Calculated properties

Calculations on FeYTe3 [Pm-3m, no. 221] with AM05 yield a computed band gap of 0.00 eV.
Calculations on Sr2Zr2Ir4Ga [C2/m] with DFT (PBE) yield a computed band gap of 0.00 eV.